Computed values

| Formula | Case | Theory | Remark | Minimum Hf–O bond length [Å] | Length of the longest hafnium–oxygen bond [Å] | min. Hf-F bond length (F in adsorbate) [Å] | d_max(Hf–F) to the adsorbate [Å] |
|---|---|---|---|---|---|---|---|
| pristine (001) facet of m-HfO2 | surface Hf atom (bonded to 5 O, and to 3 F of the adsorbate; 1.1 Å below the adsorbate-free surface's top heavy atom) beside intact adsorbed WF6, coverage 0.95 per nm² | r2SCAN+rVV10 | the surface is metastable, as it has a lower form; at best metastable, as a reacted form is lower; a bond of the surface opens | 1.98 | 2.33 | 2.30 | 2.37 |